Simulation summary

r²SCAN predicts that Ba3Pb2BiO9 (P-1) has a density of 8.14 g/cm3, a ΔE vs. competing phases of 0 meV per atom, an atomisation energy per atom of 4.59 eV/atom and an electronic density of states at the Fermi level N(E_F) of 0.07 per eV per atom.
r²SCAN gives CaMn₃Al₉ (C2/m, No. 12) a density of 3.58 g/cm3, a ΔE vs. competing phases of 3 meV per atom, an atomisation energy per atom of 3.67 eV/atom and an electronic density of states at the Fermi level N(E_F) of 0.39 per eV per atom.
rev-vdW-DF2 gives Th₂SeI₂ (R3̄m, No. 166) a density of 7.91 g/cm3, a ΔE vs. competing phases of 19 meV per atom and an electronic density of states at the Fermi level N(E_F) of 0.53 per eV per atom.
r2SCAN+rVV10 predicts that ordered ZnSe₀.₂S₀.₈ (I4̄, No. 82) has a density of 4.45 g/cm3, a ΔE vs. competing phases of 4 meV per atom and an atomisation energy per atom of 3.28 eV/atom.
r²SCAN predicts that TiW₈ (I4/mmm, No. 139) has a density of 17.67 g/cm3, a ΔE vs. competing phases of 0 meV per atom, an atomisation energy per atom of 7.66 eV/atom and an electronic density of states at the Fermi level N(E_F) of 0.31 per eV per atom.
r2SCAN+rVV10 gives Ca₄Ta₂O₉ (P3̄c1, No. 165) a density of 5.54 g/cm3, a ΔE vs. competing phases of 23 meV per atom and an atomisation energy per atom of 6.78 eV/atom.
r²SCAN predicts that BaCaCd4 (P6/mmm) has a density of 5.80 g/cm3, a ΔE vs. competing phases of -4 meV per atom, an atomisation energy per atom of 1.78 eV/atom and an electronic density of states at the Fermi level N(E_F) of 0.86 per eV per atom.
r2SCAN+rVV10 predicts that CoTa₃S₆ (P6₃22, No. 182) has a density of 7.73 g/cm3, a ΔE vs. competing phases of -17 meV per atom, an atomisation energy per atom of 6.03 eV/atom and an electronic density of states at the Fermi level N(E_F) of 0.32 per eV per atom.
r²SCAN predicts that Mg3Au2Ga (P-3m1) has a density of 8.37 g/cm3, an atomisation energy per atom of 2.92 eV/atom and an electronic density of states at the Fermi level N(E_F) of 0.295 per eV per atom.
r²SCAN gives La₄P₃Br (Cmmm, No. 65) a density of 5.39 g/cm3, a ΔE vs. competing phases of 3 meV per atom, an atomisation energy per atom of 5.26 eV/atom and an electronic density of states at the Fermi level N(E_F) of 0.38 per eV per atom.
r²SCAN predicts that LiV₂N₃ (Cmcm, No. 63) has a density of 4.12 g/cm3, a ΔE vs. competing phases of 9 meV per atom, an atomisation energy per atom of 5.35 eV/atom and an electronic density of states at the Fermi level N(E_F) of 0.39 per eV per atom.
r²SCAN predicts that RuRh₂ (I4/mmm, No. 139) has a density of 12.45 g/cm3, a ΔE vs. competing phases of 9 meV per atom, an atomisation energy per atom of 5.72 eV/atom and an electronic density of states at the Fermi level N(E_F) of 0.93 per eV per atom.